Simulation summary

## Mn-Co-Ni compound Mn$_2$CoNi (space group I$\bar{4}$m2, #119)
PBEsol results
remark: doubtful
cell volume per atom: 10.7 Å³ per atom

## sodium yttrium bismuth telluride Na$_2$YBiTe$_4$ (space group P2/m, #10), biaxially strained by -1% in the (100) plane
PBEsol results
remark: without LO-TO splitting
top zone-centre optical mode: 173 1/cm